DFT results

When a CaPtO3(010)/hexagonal MoTe2(0001) stack is calculated with r2SCAN+rVV10, the ideal work of separation (W_sep) is 0.709 J/m^2, the shortest interfacial contact distance is 3.27 Å and the interfacial dipole is -2.30 eV.
We ran r2SCAN+rVV10 with HSE06 band edges on Cmcm SnSe(010) on I4/mmm Ca4As2O(001) and found that its ΔE_v (SnSe relative to Ca4As2O) is 0.412 eV and its ΔE_c (SnSe relative to Ca4As2O) is -0.958 eV.
When a cubic La2O3(110)/HgF2(110) stack is calculated with r2SCAN+rVV10, the ideal work of separation (W_sep) is 2.09 J/m^2, the shortest interfacial contact distance is 2.02 Å and the interfacial dipole is -1.57 eV.
We ran r2SCAN+rVV10 on a CdTe(110)/Sr2Si(100) stack and found that its ideal work of separation (W_sep) is 1.12 J/m^2, its shortest interfacial contact distance is 2.48 Å and its interfacial dipole is 1.94 eV.
We ran a dielectric-dependent hybrid + spin-orbit coupling on β-In0.25Ga1.75O3/β-Al0.5In0.5GaO3 on β-In0.25Ga1.75O3(001) (remark: this method failed a lab check: barrier for holes) and found that its ΔE_v (β-In0.25Ga1.75O3 relative to β-Al0.5In0.5GaO3) is -0.181 eV.
We ran HSE on ordered ZnTe0.125Se0.875 in P-4m2, No. 115 (carriers: electrons) and found that its min[E_CB2(k) − E_CB1(k)] for k near the CBM (HSE06, up to 5 eV) is 1.29 eV.
When a bilayer with PtSe2 on top of PbI2 is calculated with HSE06 with r2SCAN's spin-orbit shift, the calculated bandgap of PbI2 is 2.54 eV and the calculated bandgap of PtSe2 is 1.74 eV.
When HfMnGe in P-62m, No. 189 is calculated with r²SCAN, the MCIA on the silicon (001) substrate for mismatch up to 2% is 178 Å² and the lattice mismatch strain with Si(001) at the best simple match is 2.1 %.
We ran r2SCAN+rVV10 with HSE06 band edges on a NiSi(011) contact to CaH2(100) (remark: this method failed a lab check: a barrier's change between two metals on one substrate) and found that its Schottky barrier height for electrons is 1.56 eV and its Schottky barrier height for holes is 2.57 eV.
When Ir(111) on a Na2O(111) substrate is calculated with r2SCAN+rVV10 with HSE06 band edges, the Schottky barrier height for electrons is 2.59 eV.
We ran r2SCAN+rVV10 on an YPt2(110)/WC(11-20) stack and found that its ideal work of separation (W_sep) is 3.77 J/m^2, its shortest interfacial contact distance is 2.02 Å and its Φ(YPt2) − Φ(WC) is -0.425 eV.
We ran r2SCAN+rVV10 with HSE06 band edges on the Ba3Nb2O8(0001)/SiC(111)A (F-43m) heterointerface, coincidence cell 2 and found that its ΔE_v (Ba3Nb2O8 relative to SiC) is -4.06 eV and its ΔE_c (Ba3Nb2O8 relative to SiC) is -0.0890 eV.
When Fm-3m Au(111) on R-3m Bi2Te2S(0001) is calculated with r2SCAN+rVV10, the shortest interfacial contact distance is 2.83 Å and the interfacial dipole is 0.877 eV.
When Fm-3m BaTe(100) on P4/nmm Ba2OTe(001) is calculated with r2SCAN+rVV10 with HSE06 band edges, the ΔE_v (BaTe relative to Ba2OTe) is 0.318 eV and the ΔE_c (BaTe relative to Ba2OTe) is -0.0541 eV.
When the (001) surface of rock-salt BaO in Fm-3m is calculated with r²SCAN, the surface energy σ is 0.39 J/m^2.
When a KBr(110)/rhombohedral Al2O3(01-12) stack is calculated with r2SCAN+rVV10, the ideal work of separation (W_sep) is 0.480 J/m^2, the shortest interfacial contact distance is 2.56 Å and the interfacial dipole is -0.954 eV.